Computed values

When a PtCu₂Al(100) slab (No. 119) (7.5 Å thick film) is calculated with DFT-PBEsol, the average DOS within approximately ±0.2 eV of the Fermi level is 0.372 states/eV per atom.

We ran DFT (r2SCAN) on TiAuAl (No. 107) and found that its formation energy from the elements is -0.47 eV atom⁻¹.

We ran hybrid DFT (HSE06) on the (100) surface of Y2Cu2O5 (C2/m) (17.2 Å film) and found that its average DOS within approximately ±0.2 eV of the Fermi level is 0.202 states/eV per atom.

When a Ti₃CoPd₂(101) slab (No. 123) (10.8 Å thick film) is calculated with DFT (r2SCAN) (remark: doubtful), the magnetic moment is 0.17 Bohr magnetons per atom.

We ran hybrid DFT (HSE06) on Pt3Zn2O8 (C2/m) and found that its computed E_gap is 2.74 eV.

When a HgTl(110) slab (No. 221) (8.0 Å thick film) is calculated with hybrid DFT (HSE06) (remark: doubtful: it includes the strain energy of another functional's geometry), the E_surf is 0.24 J m-2.

We ran vdW-DF-cx on MnNiS₄ (No. 12) and found that its computed E_gap is 0.00 eV.

When a neutral F-site vacancy in Rb₂ReFCl₅ (No. 107) (36-atom host supercell) is calculated with hybrid DFT (HSE06) (remark: doubtful: the result may have an error that comes from the set-up or the analysis), the largest local magnetic moment (spin contribution) is 2.662 μB.

We ran MGGAC on a SrMgGe₃(001) slab (No. 63) (8.1 Å thick film) and found that its average DOS within approximately ±0.2 eV of the Fermi level is 0.388 states/eV per atom.

When ordered Ge₀.₅Si₂.₅C (No. 156) is calculated with mBEEF, the computed E_gap is 0.00 eV.

When a neutral Co-site vacancy in RhCo₂ (No. 227) (24-atom supercell, Co-rich conditions) is calculated with DFT (r2SCAN), the defect formation energy is 1.16 eV.

We ran DFT (r2SCAN) on a Ge atom occupying a Pt lattice site in fluorite-type PtAl₂ (No. 225) (1/16 substitution) and found that its unit cell dimension a is 5.912 Å, its average distance from the impurity site to the 8 nearest atoms is 2.653 Å and its change in average atomic volume is 0.402 %.

When Ag substituting for Al in MgAl2O4 (Cmcm) (1 in 12) is calculated with hybrid DFT (HSE06), the energy of substitution is 10.34 eV.

When Ir₂Si (No. 62) is calculated with HSEsol, the average DOS within approximately ±0.4 eV of the Fermi level is 0.339 states/eV per atom.

We ran PBEsol+U on K₂NiO₂ (No. 139) and found that its largest local magnetic moment (spin contribution) is 1.465 μB.

We ran DFT-PBEsol on a Cd atom occupying a Hf lattice site in HfNi₂Si₂ (No. 139) (1/5 substitution) and found that its average DOS within approximately ±0.4 eV of the Fermi level is 0.519 states/eV per atom.

We ran GW (G0W0@r2SCAN) on Au substituting for Zr in reidite (ZrSiO4) (I41/a) (1 in 8) and found that its computed width of the largest electronic gap close to E_F is 2.901 eV and its computed E_gap (HOMO-LUMO) is 1.401 eV. In experiments on undoped ZrSiO4 (phase not stated), the band gap is 6.5 eV.

We ran hybrid DFT (HSE06) on a neutral Zn interstitial in Zn3Al2Zr3N8 (Cm) (32-atom cell) and found that its computed width of the largest electronic gap close to E_F is 1.266 eV and its computed E_gap (HOMO-LUMO) is 1.149 eV.

We ran PBEsol+DMFT on a neutral N-site vacancy in CrTi₃C₃N (No. 8) (32-atom host supercell) and found that its highest long-lived on-site d-electron moment in the paramagnetic (PM) phase is 1.241 μB and its largest instantaneous d-shell magnetic moment is 2.218 μB.

We ran DFT-PBEsol on a neutral S-site vacancy (site 4 of 5) in Pb₄Cd₃S₅Te₂ (No. 1) (28-atom host supercell) and found that its mean outward displacement of first-shell atoms from the defect site is -0.165 Å and its maximum host-atom displacement is 1.229 Å.

When a neutral Al-site vacancy (next to 4 Sb) in InAl₃P₂Sb₂ (No. 156) (32-atom host supercell) is calculated with SCAN (remark: doubtful: the moment doesn't fit the electron count, so bands are partly filled on this k-mesh), the total magnetic moment per cell is 0.708 μB and the largest local magnetic moment (spin contribution) is 0.039 μB.

When a S atom occupying an O lattice site (site 1 of 4) in BaCaSn₂O₆ (No. 31) (1/24 substitution) is calculated with DFT (LDA) (remark: doubtful: it includes the strain energy of another functional's geometry), the energy of substitution is 4.28 eV.

We ran vdW-DF2 on a Na atom occupying a Sr lattice site in SrCa₂Pt₉ (No. 166) (1/4 substitution) (remark: doubtful: it includes the strain energy of another functional's geometry) and found that its energy of substitution is 1.90 eV.

When a Pd atom occupying a Lu lattice site in M-type LuTaO₄ (No. 15) (1/4 substitution) is calculated with hybrid DFT (HSE06), the energy of substitution is 10.57 eV.

We ran DFT (r2SCAN) on a Cd atom occupying a Si lattice site (site 3 of 4) in 8H-SiC (No. 186) (3.12% Cd substitution) and found that its unit cell dimension a is 3.088 Å, its unit-cell parameter c is 20.31 Å, its average distance from the impurity site to the 4 nearest atoms is 2.166 Å and its change in average atomic volume is 1.559 %.

When the (001) surface of GaS (Pnnm) (10.9 Å film) is calculated with DFT (r2SCAN), the computed E_gap is 1.60 eV. In the lab, bulk GaS (β) shows a band gap of 2.5 eV (indirect).

When the (001) surface of CoNi2Se4 (C2/m) (15.9 Å film) is calculated with DFT-PBEsol, the WF is 5.20 eV.

When Cu₃Pd₅Sn₃ (No. 8) is calculated with r2SCAN+rVV10 (remark: doubtful: the cell and its end members may not have kept one structure), the energy of mixing ΔE_mix (reference states: Pd₈Sn₃ and Cu₈Sn₃, both in space group C2/m) is -44.85 meV atom⁻¹.

When the (110) surface of SrHOI (Pnma) (9.2 Å film) is calculated with r2SCAN+rVV10 (remark: doubtful: it includes the strain energy of another functional's geometry), the E_surf is 0.53 J m-2.

When a Tb₂B₂C₃(100) slab (No. 65) (6.6 Å thick film) is calculated with DFT-PBEsol, the WF is 3.37 eV.

We ran DFT (r2SCAN) on an I atom occupying a Se lattice site in Th3P4-type La₃Se₄ (1/16 substitution) and found that its average DOS within approximately ±0.4 eV of the Fermi level is 0.713 states/eV per atom.

When a Li₃BrI₂(010) slab (No. 44) (13.1 Å thick film) is calculated with hybrid DFT (HSE06), the E_surf is 0.13 J m-2.